Computed values

At the DFT-PBEsol level, La substituting for Ca in CaAu2Al (space group P63/mmc) (1 in 8) shows a substitution energy E_sub of -0.11 eV.
At the DFT-r2SCAN level, CaLa (space group P4/nmm) shows a formation energy per atom of 0.02 eV atom⁻¹.
According to DFT-HSE06, InAl4PAs4(010) (space group Cm) (6.1 Å film) has a calculated band gap Eg of 1.03 eV.
At the DFT-HSE06 level, Cr4SnS8(001) (space group F-43m) (15.0 Å film) shows an ionization potential of 6.13 eV.
According to DFT-r2SCAN, a neutral Ru vacancy in Sc4RuCu2Zn (space group R-3m) (32-atom cell) has an average outward displacement of the defect's nearest neighbors of 0.012 Å and a maximum host-atom displacement of 0.071 Å.
At the DFT-r2SCAN level, cubic double perovskite barium holmium tantalate shows a V/N of 15.1 Å³ per atom.
At the PET-OMat-S (machine-learned potential) level, Nb3CoC4 (space group Pm-3m) shows a V/N of 10.8 Å³ per atom.
According to PET-OMAD-S+D3(BJ) (machine-learned potential), KMgSbCl6(11-20) (space group P312) (13.4 Å film) has a surface energy σ of 0.31 J m-2.